DFT results

| Compound | Space group | Theory | Heat of formation [eV/atom] |
|---|---|---|---|
| Cu$_{2}$BaAs$_{2}$ | #164 | r²SCAN | -0.47 |